Calculated properties

Compound  Symmetry  Case  Method  Remark  Result
BaAu₂NbS₄  No. 23  -  r2SCAN  -  magnetic moment per atom 0.00 Bohr magnetons per atom
Mn6Ga2Ge  C2/m  -  r2SCAN  -  density 6.93 g cm⁻³; signed distance to the hull of all other phases (positive above) 28 meV/atom; cohesive energy per atom 3.38 eV atom⁻¹; total DOS at the Fermi energy 0.60 per eV per atom
Se₂S  No. 5  -  r²SCAN+rVV10  -  enthalpy of formation 0.04 eV atom⁻¹
SrZr2NbN5  C2/m  -  r2SCAN  -  calculated bandgap energy 0.30 eV
ZrFe₄P₂  No. 136  -  r2SCAN  -  magnetic moment per atom 1.34 Bohr magnetons per atom
Cs10Rb2TiPb5Sn3S4  P1  (110) surface  r²SCAN+rVV10  -  specific surface energy 0.19 J/m²
SrYMgZr₂N₅(0001) surface  No. 160  -  r2SCAN  may be polar  specific surface energy 1.68 J/m²
ZnMnSn₂N₄  No. 82  -  HSE06  -  calculated direct gap Eg^dir 0.75 eV
YMnTe₃  No. 129  -  r²SCAN+rVV10  -  enthalpy of formation -1.04 eV atom⁻¹
TaMoCo₄Zn₂  No. 123  -  r2SCAN  -  bulk modulus K 201 GPa
Ca₂LuS₃  No. 164  -  r2SCAN  -  magnetic moment per atom 0.00 Bohr magnetons per atom
TiGeNbTe₄  No. 2  -  r²SCAN+rVV10  -  density 6.53 g cm⁻³; signed distance to the hull of all other phases (positive above) 41 meV/atom; cohesive energy per atom 4.27 eV atom⁻¹; total DOS at the Fermi energy 0.17 per eV per atom
orthorhombic calcium metaplumbate  -  -  r2SCAN  -  enthalpy of formation -1.95 eV atom⁻¹
FeSc₂TaS₆  No. 162  -  HSE06  -  maximum local moment m_max 3.42 μ_B; spontaneous magnetization 0.17 T
MgSc₂WTe₆  No. 2  -  r²SCAN+rVV10  -  calculated bandgap energy 0.00 eV
BiRuF7  Pnma  -  r²SCAN+rVV10  the magnetic order is undecided  maximum local moment m_max 1.13 μ_B; spontaneous magnetization 0.00 T; ferromagnetic stabilization energy relative to the lowest competing magnetic order 0.0 meV per magnetic atom